Computed values

Compound, Case, Functional, Remark, Result
"Sn–La pair (neutral atoms, isolated)", "lowest electronic state found, spin-unrestricted", scalar-relativistic r2SCAN, -, ⟨S²⟩ at 0.35 Å 0.75; ⟨S²⟩ at 0.4 Å 0.75; ⟨S²⟩ at 0.45 Å 0.75; ⟨S²⟩ at 0.5 Å 0.75; ⟨S²⟩ at 0.6 Å 1.60; ⟨S²⟩ at 0.7 Å 1.22
wurtzite Al0.67Sc0.33N containing 2.08 at.% boron relative to total cations, "stress-free, one quasi-random Al31Sc16BN48 cell", LDA, not checked against measurements, a-axis length 3.246 angstrom; c-axis lattice constant 4.881 angstrom
amorphous InGaZnO_x (In/Ga/Zn molar ratio 1/1/2), "In atom (with a share of the trapped electrons; neighbours O at 2.10, 2.15, 2.19 and 2.31 Å; nearest metal In at 2.80 Å; 2.64 Å from the defect) at interstitial H (charge -1; as a hydroxyl; nearest metals Ga at 2.4 Å, In at 2.6 Å, Zn at 2.9 Å, Ga at 3.1 Å and Ga at 3.3 Å)", r²SCAN, "such values missed their lab check, which had only other elements; a learned potential made the glass; metals trap two of the electrons, and in HSE06 such forms are almost never as stable as charge +1; includes a lasting rearrangement of the glass", C_Q(¹¹⁵In) -187 MHz; EFG asymmetry parameter η 0.85
"coherent, periodic multilayer of rock-salt-type SrO and BaO with layers parallel to (111)", "1 and 1 cation planes in turn, stress-free, space group R-3m", r2SCAN+rVV10, not checked against measurements, effective coordination number (ECoN) of Ba 6; largest deviation of Ba from its ideal lattice site 0.00 angstrom; largest deviation of O from its ideal lattice site 0.10 angstrom